First-principles data

hydroxyl-covered β-Ga2O3(010) slab with 5.8 terminal and 5.8 bridging OH per nm² of surface, surface O atom (bonded to 2 H and Ga; donating an H bond to O; 0.1 Å below the adsorbate-free surface's top heavy atom) beside reacted acetylacetone (enol) (split into C5H7O2 (on Ga) and H (on O)), surface concentration Γ = 0.73 nm⁻²
functional: r²SCAN+rVV10
remark: other products may be lower
smallest bonded O–H distance: 0.97 Å
maximum bond distance r_max(O–H): 1.04 Å
interatomic distance between bonded O and Ga atoms: 1.99 Å
hydrogen-bond distance from the donated H to the O acceptor: 1.47 Å

a-HfO2 with OH coverage of 6.7 nm⁻², surface O atom (bonded to 2 H and Hf; donating an H bond to Cl, donating an H bond to O; 2.8 Å below the adsorbate-free surface's top heavy atom) beside reacted WCl6 (split into Cl5W (on Hf and O) and Cl (on Hf)), surface concentration Γ = 0.84 nm⁻²
functional: r²SCAN+rVV10
remark: one small patch, and a learned potential made the glass; other products may be lower
smallest bonded O–H distance: 0.97 Å
maximum bond distance r_max(O–H): 0.99 Å
interatomic distance between bonded O and Hf atoms: 2.37 Å
hydrogen-bond distance from the donated H to the O acceptor: 1.85 Å
hydrogen-bond distance from the donated H to the Cl acceptor: 2.51 Å